DFT results

Within r2SCAN meta-GGA, trigonal Nb2V4W3 [P-3m1, trigonal] is found to have an ε″ (interband, 3 eV) of 21 and an ε″ (interband, 5 eV) of 19.
Within r2SCAN+U, rhombohedral BaCo(PO4)2 [R-3, rhombohedral] is found to have a Pugh ratio (K/G) of 1.40, a speed of longitudinal sound waves of 5.58 km s⁻¹, a v_t of 3.37 km s⁻¹, a v_m of 3.73 km s⁻¹, a Θ_D of 483 K and an amorphous limit of the lattice thermal conductivity of 1.3 W/m-K.
Tl2BiU3O12 [R-3m] was studied in r2SCAN meta-GGA, where its calculated energy band gap equals 0.2 eV.
Within HSE06 hybrid DFT, cubic Fr2TlSbBr6 [Fm-3m, cubic] is found to have a calculated minimum direct band gap of 1.33 eV, a bandgap calculated with spin–orbit coupling (SOC) of 0.70 eV and a calculated SOC-corrected minimum direct gap of 0.70 eV.